Computed values

| Crystal | Space group | Method | Result |
|---|---|---|---|
| NiPt3O8 (nickel platinum oxide) | #166 | r2SCAN+rVV10 | in-plane (ab) electron effective mass 3.3 m₀; electron effective mass along c 2.7 m₀ |
| HfCuRbSe2S | #63 | r2SCAN | V/N 24 Å³/atom |
| Pb2MgTeO6 | R-3 | r2SCAN + spin-orbit coupling | valence-band spin splitting 0.00 meV; k-linear spin-splitting coefficient of the valence band 0.00 eV Å; spin splitting ΔCB 0.00 meV; linear spin-splitting coefficient of the conduction band 0.00 eV Å |
| Rb4IBr3 | #65 | r2SCAN+rVV10 | electron density-of-states effective mass 0.37 m₀; effective density of states at the conduction band edge at room temperature 5.7e+18 per cm³; energy separation to the next conduction band 0.92 eV; effective mass (holes) 3.1 m₀; hole density-of-states effective mass 4.7 m₀; 300 K effective density of valence-band states NV 2.5e+20 per cm³ |